Simulation summary

We ran r2SCAN with HSE06 band edges on a V(Na) center in natrotantite (Na2Ta4O11) (defect formation energy minimized over growth conditions) (remark: further charges may be stable) and found that its ΔEf(q = +1) with the Fermi energy at the VBM is 1.49 eV and its ΔEf(q = -1) with the Fermi energy at the VBM is 2.82 eV.
We ran DFT-HSE06 on C12H14O16Zn3(100) surface in P-1 (ZnO-terminated, with H beneath, from the bulk band edges) and found that its EA is 1.45 eV.
We ran DFT-r2SCAN on Ti3S4(30-31) surface in P63/m (terminated by S (out of TiS2), with TiS (out of TiS2) and S beneath) and found that its surface formation energy is 0.82 J m-2.
We ran DFT-r2SCAN on the (100) surface of Sr2Pd in Pnma (ending in Sr over Sr and Pd) and found that its direction-averaged surface stress (tensile positive) is 1.4 N/m.
We ran r2SCAN+rVV10 on AgAl5Se8(101) surface in P-42m (Se-terminated, with Se and 2 Al beneath) and found that its onset of empty surface states below the bulk CB edge is 0.17 eV and its direction-averaged surface stress (tensile positive) is 0.5 N/m.
When the (010) surface of Y3GaS6 in Cmc21 (ending in 2 S over S, from the bulk band edges) is calculated with DFT-HSE06, the VBM depth below vacuum is 7.56 eV.
We ran r2SCAN+rVV10 with HSE06 band edges on Ba on Cs's site in CsSmSiS4 in P212121 (in the growth that favours it most) (remark: further charges may be stable) and found that its ΔEf(q = +1) with the Fermi energy at the VBM is -1.69 eV.
We ran r2SCAN with HSE06 band edges on a K(Ge) center in zinc blende GeSi and found that its (+1/0) donor level above the valence band is 0.17 eV, its (+1/0) donor level below the conduction band is 0.93 eV, its (0/-1) acceptor level above the valence band is 0.63 eV, its (0/-1) acceptor level below the conduction band is 0.47 eV, its (-1/-2) double acceptor level above the valence band is 1.01 eV and its (-1/-2) double acceptor level below the conduction band is 0.09 eV.
When Ba4Cu in Cmce is calculated with r2SCAN+rVV10, the single-layer thickness (outermost atoms, center to center) is 4.96 Å, the stacking period per layer in the parent crystal is 7.94 Å and the distance of closest approach between atoms of different layers is 4.57 Å.
When a H(i) center in La2CuGaSe5 in Cmc21 (defect formation energy minimized over growth conditions) is calculated with r2SCAN+rVV10 with HSE06 band edges, the ΔEf(q = +1) with the Fermi energy at the VBM is 0.66 eV and the ΔEf(q = -1) with the Fermi energy at the VBM is 2.97 eV.
When W on Nb's site in NbSbO4 in Pna21 is calculated with DD-RSH-CAM, the (+1/0) donor level above the valence band is 3.02 eV, the (+1/0) donor level below the conduction band is 1.28 eV, the (0/-1) acceptor level above the valence band is 3.58 eV and the (0/-1) acceptor level below the conduction band is 0.72 eV.
We ran r2SCAN with HSE06 band edges on Mn on Y's site in YAl3N4 in Cm (remark: Its formation energy is below zero at every Fermi level, so either the crystal takes up this defect in bulk, or a competing phase that would limit it isn't listed) and found that its no-phonon line energy for electron trapping by the defect in charge state +1 is 1.93 eV, its relaxation energy for electron capture in charge state +1 is 0.87 eV, its ⟨ħω⟩ (e⁻ capture, initial q = +1) is 75 meV, its lower limit of the Huang-Rhys parameter for electron capture at q = +1 is 11.6, its classical electron capture barrier ΔEb (initial charge +1) is 0.32 eV and its PL peak position for radiative electron capture by the +1 charge state is 1.05 eV.
We ran DFT-r2SCAN on the (10-1) surface of Na2Mn(NH2)4 in P21/c (ending in H over H (out of NaNH), NH2 (out of NaN3H3), H, NaN2H (out of NaN3H3), NaN (out of NaNH) and Mn) and found that its theoretical surface band gap is 1.40 eV.
When Ta in dilute solid solution in ThSi2-type YSi2 in I41/amd is calculated with DFT-r2SCAN (remark: it replaces Si), the E_sol at the solubility limit is 2.82 eV, the solute misfit volume is 9.9 Å³ per solute atom and the strongest solute–vacancy binding energy among neighboring sites is 0.90 eV.
When V4WMo3(001) surface in Pmmm (VMo-terminated, with VW beneath) is calculated with DFT-r2SCAN, the E_vac − EF is 4.67 eV.
When Ba3Hf2O7(001) surface in I4/mmm (O-terminated, with Ba beneath) is calculated with DFT-r2SCAN, the Δz of surface O (positive away from the slab center) is -0.02 Å.